Formula, System, Theory, Remark, "E_bind (> 0 if bound) relative to interstitial H 5.5 Å into amorphous InGa3Zn2O8, EF at VBM (a-InGa3Zn2O8) [eV]", "H dissociation energy to interstitial H 5.5 Å into a-InGa3Zn2O8, EF at mid-gap of a-InGa3Zn2O8 [eV]", "E_bind (> 0 if bound) relative to interstitial H 5.5 Å into amorphous InGa3Zn2O8, EF at CBM (a-InGa3Zn2O8) [eV]"
O-deficient site (V_O) with added H close to the a-Al2O3/a-InGa3Zn2O8 interface, 0.8 angstroms inside the InGa3Zn2O8 (amorphous) from interface 2, HSE06, one site in one model; a lower structure may be missing; the passivant doesn't stay bonded at the defect; includes a wider rearrangement of the stack; not checked against measurements, -0.08, -0.08, -0.08